KTaO3 (No. 221), cubic perovskite structure, in tension along [110], other stresses relaxed
functional: r²SCAN
remark: run without spin, though a magnetic state lies lower at the highest stress; past the first instability in r2SCAN
distance between the K-O neighbours that the load stretches most (at 15% tensile strain): 3.245 Å
distance between the K-O neighbours that the load stretches most (at 17.5% tensile strain): 3.315 Å
distance between the K-O neighbours that the load stretches most (at 20% tensile strain): 3.386 Å
distance between the K-O neighbours that the load stretches most (at 22.5% tensile strain): 3.457 Å
distance between the K-O neighbours that the load stretches most (at 25% tensile strain): 3.527 Å
distance between the K-O neighbours that the load stretches most (at 27.5% tensile strain): 3.598 Å